Calculated properties

PBE predicts that Nb1 S4 Ti1 (Cmmm) has a DOS at EF of 0.526 states/eV per atom.

PBE predicts that Pb2SnSe4 (Ama2) has a volume per atom of 31.0 A^3/atom.

r2SCAN gives lanthanum lutetium oxide (LaLuO3) (P3m1) a theoretical Eg of 4.52 eV. Measurements on LaLuO3 (perovskite, Pnma) find an optical gap of 5.6 eV.

PET-OMat-S (machine-learned potential) gives N2 Nb1 Ta1 (C2) (-1.2% [100] uniaxial strain) an energy difference ΔE with respect to the unstrained lattice of 2.598 meV per atom and a uniaxial stress (+ tensile, − compressive) of -6.332 GPa.

PBE predicts that Cs5 Na1 Se3 (P-62m) has a formation enthalpy of -0.96 eV per atom.

rev-vdW-DF2 predicts that BrF3 (Cmc21) (+1% uniaxial strain along [001]) has an electron band mass of 1.45 m_0.

PBEsol gives Cd1 Mn5 Se1 (P4/mmm) (-1.6% isotropic strain within the (001) plane) a volume per atom of 14.0 A^3/atom.

MEAM (force field) predicts that mu-Nb6Fe7 (+2% isotropic strain within the (0001) plane) has an energy difference ΔE with respect to the unstrained lattice of 8.079 meV per atom and an average in-plane stress (σxx + σyy)/2 (tensile > 0) of 4.393 GPa.

PBE predicts that Co2 Fe2 Ni1 Pt1 (Amm2) (+1% isotropic strain within the (001) plane) has a net magnetization of 1.68 Bohr magnetons per atom.

PET-OMat-S (machine-learned potential) predicts that Pb2 Se1 Sn1 Te2 (P-3m1) has a shear modulus (VRH average) of 20.06 GPa, a VRH Young's modulus of 51.73 GPa, an elastic stiffness constant C11 of 66.72 GPa, an elastic stiffness constant C12 of 22.19 GPa, an elastic stiffness constant C13 of 34.00 GPa and an elastic stiffness constant C33 of 55.19 GPa.

PBEsol predicts that Ca2MgF6 (Immm) has a unit-cell parameter a of 3.755 Å, a cell parameter along the b axis of 5.282 Å, a cell length c of 11.05 Å, a theoretical density of 3.309 g/cm^3 and a mean nearest-neighbour (NN) spacing of 2.211 Å.

LDA gives Cu2 Mg1 Te2 (P-4m2) a min. optical phonon freq. at Γ (imag. as negative) of -25.19 cm⁻¹.

PBE gives As1 Ca2 Li2 Sb1 (Pmm2) (-2.4% [100] uniaxial strain) a maximum first-shell Ca–neighbour separation r_max of 3.473 Å and a ⟨ε⊥⟩ of 0.348 %.

MACE-MPA-0 (machine-learned potential) gives Al2 B6 Ni1 (C2/m) a formation enthalpy of 0.00 eV per atom.

PBE predicts that In1 N6 Sc5 (P2/m) has a unit-cell parameter a of 5.575 Å, a cell parameter along the b axis of 3.223 Å, a cell length c of 7.873 Å, a theoretical density of 4.973 g/cm^3, a mean nearest-neighbour (NN) spacing of 2.250 Å and a conventional-cell β of 90.29 °.

PBE gives a sheet of WSSe (+3% biaxial strain in its plane) a theoretical Eg of 1.25 eV.